Relaxed structures from a DFT study of the reaction Rh(EtCp)(chd)* + O* → Rh(cyclo[CH2CHCHCHCHCH])(EtCp)* + OH* on Rh(111) precovered with 7.6 O per nm²

They can include metastable forms and reference structures, such as a clean host or a free molecule. Learned potentials proposed many of the starting structures, and made any amorphous part.

A slab (O12Rh100), relaxed in rev-vdW-DF2 with the first 50 atoms held:
112
Lattice="13.4753 0 0 -6.7377 11.67 0 0 0 27.5" pbc="T T F"
Rh 0 1.556 6
Rh 2.695 1.556 6
Rh 5.39 1.556 6
Rh 8.085 1.556 6
Rh 10.78 1.556 6
Rh -1.347 3.89 6
Rh 1.348 3.89 6
Rh 4.043 3.89 6
Rh 6.738 3.89 6
Rh 9.433 3.89 6
Rh -2.695 6.224 6
Rh 0 6.224 6
Rh 2.695 6.224 6
Rh 5.39 6.224 6
Rh 8.085 6.224 6
Rh -4.043 8.558 6
Rh -1.347 8.558 6
Rh 1.348 8.558 6
Rh 4.043 8.558 6
Rh 6.738 8.558 6
Rh -5.39 10.892 6
Rh -2.695 10.892 6
Rh 0 10.892 6
Rh 2.695 10.892 6
Rh 5.39 10.892 6
Rh 1.348 0.778 8.2
Rh 4.043 0.778 8.2
Rh 6.738 0.778 8.2
Rh 9.433 0.778 8.2
Rh 12.128 0.778 8.2
Rh 0 3.112 8.2
Rh 2.695 3.112 8.2
Rh 5.39 3.112 8.2
Rh 8.085 3.112 8.2
Rh 10.78 3.112 8.2
Rh -1.347 5.446 8.2
Rh 1.348 5.446 8.2
Rh 4.043 5.446 8.2
Rh 6.738 5.446 8.2
Rh 9.433 5.446 8.2
Rh -2.695 7.78 8.2
Rh 0 7.78 8.2
Rh 2.695 7.78 8.2
Rh 5.39 7.78 8.2
Rh 8.085 7.78 8.2
Rh -4.043 10.114 8.2
Rh -1.347 10.114 8.2
Rh 1.348 10.114 8.2
Rh 4.043 10.114 8.2
Rh 6.738 10.114 8.2
Rh 4.04 2.349 10.338
Rh -0.011 4.668 10.336
Rh 8.097 4.666 10.332
Rh -2.693 9.331 10.34
Rh 2.691 9.35 10.348
Rh 4.043 11.666 10.328
Rh 0.016 0.004 10.376
Rh 2.703 0.01 10.374
Rh 5.381 0.009 10.372
Rh 8.063 0.009 10.373
Rh 1.348 2.338 10.409
Rh 6.738 2.336 10.41
Rh 9.444 2.328 10.368
Rh 12.119 2.326 10.368
Rh 2.689 4.667 10.406
Rh 5.391 4.656 10.38
Rh 10.781 4.664 10.376
Rh -1.342 7.001 10.379
Rh 1.352 7 10.362
Rh 4.042 6.993 10.382
Rh 6.727 6.997 10.36
Rh 9.43 6.997 10.378
Rh -5.386 9.329 10.359
Rh 0.002 9.327 10.374
Rh 5.388 9.335 10.369
Rh 6.68 8.577 12.517
Rh -0.026 10.895 12.546
Rh 2.66 10.889 12.545
Rh 2.718 1.564 12.583
Rh 5.362 1.569 12.582
Rh -1.429 3.888 12.611
Rh 9.498 3.892 12.611
Rh -2.708 6.154 12.558
Rh -0.022 6.245 12.577
Rh 8.079 6.265 12.554
Rh 1.362 8.612 12.565
Rh 4.06 8.65 12.578
Rh 5.428 10.828 12.573
Rh -5.373 10.879 12.553
Rh 0.053 1.487 12.669
Rh 8.027 1.512 12.679
Rh 10.782 1.506 12.705
Rh 4.036 3.834 12.675
Rh 1.288 3.888 12.669
Rh 6.792 3.9 12.676
Rh 5.41 6.256 12.659
Rh -4.096 8.52 12.688
Rh -1.279 8.51 12.695
Rh -2.698 10.869 12.693
Rh 2.716 6.257 12.784
O -0.116 3.109 13.835
O 8.191 3.132 13.848
O -2.697 7.63 13.843
O 9.38 0.645 13.868
O 12.176 0.618 13.861
O 4.044 2.21 13.906
O 4.116 5.396 13.88
O 1.219 5.489 13.863
O 6.837 5.539 13.863
O 2.713 7.991 13.861
O -4.158 10.142 13.882
O -1.241 10.147 13.878
